hybrid DFT (HSE06) gives a vacancy–copper defect pair (V(Zn)–Cu(Zn)) in wurtzite OZn (charge -2, spin 1/2, about Cs symmetry, nucleus: O with 4 Zn at 1.96 to 1.99 Å, 4.87 Å from the atom with the most spin, mean of 2 alike) a smallest-magnitude principal value of the ¹⁷O hyperfine tensor of -0.77 MHz, a principal component of A(¹⁷O) with the second-largest magnitude of -0.79 MHz, a ¹⁷O A-tensor eigenvalue of largest magnitude of -1.91 MHz and a core-polarization contribution to the ¹⁷O isotropic hyperfine coupling constant of 0.20 MHz.
hybrid DFT (HSE06) gives tungsten replacing hafnium in m-HfO2 (charge +1, spin 1/2, about C1 symmetry, nucleus: O with 1 W at 1.91 Å and 2 Hf at 2.15 to 2.19 Å, 1.91 Å from the atom with the most spin) a smallest-magnitude principal value of the ¹⁷O hyperfine tensor of 6.69 MHz, a principal component of A(¹⁷O) with the second-largest magnitude of -8.49 MHz, a ¹⁷O A-tensor eigenvalue of largest magnitude of 12.8 MHz and a core-polarization contribution to the ¹⁷O isotropic hyperfine coupling constant of 0.75 MHz.
hybrid DFT (HSE06) predicts that Mg on Si's site next to a vacancy of O in alpha-quartz SiO2 (P3221) (charge -1, spin 1/2, about C1 symmetry, nucleus: O with 2 Si at 1.61 to 1.62 Å, 1.62 Å from the atom with the most spin) has a smallest-magnitude principal value of the ¹⁷O hyperfine tensor of -31.5 MHz, a principal component of A(¹⁷O) with the second-largest magnitude of -32.4 MHz, a ¹⁷O A-tensor eigenvalue of largest magnitude of -70.0 MHz and a core-polarization contribution to the ¹⁷O isotropic hyperfine coupling constant of 9.48 MHz.
hybrid DFT (HSE06) gives a vacancy on the oxygen sublattice in alpha-Al2O3 (charge -1, spin 1/2, about C1 symmetry, nucleus: O with 4 Al at 1.84 to 1.95 Å, 3.15 Å from the atom with the most spin) (remark: this charge is never the stable one) a smallest-magnitude principal value of the ¹⁷O hyperfine tensor of -22.9 MHz, a principal component of A(¹⁷O) with the second-largest magnitude of -23.1 MHz, a ¹⁷O A-tensor eigenvalue of largest magnitude of -29.8 MHz and a core-polarization contribution to the ¹⁷O isotropic hyperfine coupling constant of 1.18 MHz.